ZnCdCl4 (space group P2221) | OFR2 (remark: doubtful) | harmonic mean of the directional hole effective masses: 1.293 mₑ
Rb2Ag2SeTe (space group #187) | r2SCAN meta-GGA (remark: doubtful: the gap is so narrow that the bands may be inverted) | harmonic mean of the directional hole effective masses: 0.170 mₑ
K2TeS2 (space group #36) | HLE16 | harmonic mean of the directional hole effective masses: 1.952 mₑ
LuInSi2O7 (space group C2) | MGGAC | harmonic mean of the directional hole effective masses: 3.400 mₑ
BeAg2Br4 (space group #121) | HSE06 hybrid DFT (remark: doubtful) | harmonic mean of the directional hole effective masses: 0.957 mₑ
NaBaAgSnSe4 (space group #82) | DFT (PBEsol) | harmonic mean of the directional hole effective masses: 0.988 mₑ
Rb2CdF2Br2 (space group #139) | DFT (PBEsol) (remark: doubtful) | harmonic mean of the directional hole effective masses: 2.082 mₑ
CdN6 (space group #5) | DFT-LDA | harmonic mean of the directional hole effective masses: 1.811 mₑ
BaCa2I2Br4 (space group C2) | DFT (PBEsol) (remark: doubtful) | harmonic mean of the directional hole effective masses: 3.044 mₑ
LiMgTlO3 (space group #44) | r2SCAN meta-GGA | harmonic mean of the directional hole effective masses: 1.854 mₑ
SrZnWO5 (space group #15) | r2SCAN meta-GGA (remark: doubtful: two programs disagree under PBEsol) | harmonic mean of the directional hole effective masses: 1.136 mₑ
Bi3SbO8 (space group #2) | r2SCAN meta-GGA (remark: doubtful) | harmonic mean of the directional hole effective masses: 2.851 mₑ
MgSiAsP (space group #24) | WC | harmonic mean of the directional hole effective masses: 0.282 mₑ
AgAuCdSiS4 (space group #82) | DFT-LDA (remark: doubtful) | harmonic mean of the directional hole effective masses: 0.339 mₑ
La3Au3Bi2SbH3 (space group R3) | DFT-LDA (remark: doubtful: the gap is so narrow that the bands may be inverted) | harmonic mean of the directional hole effective masses: 0.119 mₑ
CsRbThBaS4 (space group #10) | r²SCAN+SOC (remark: doubtful) | harmonic mean of the directional hole effective masses: 0.926 mₑ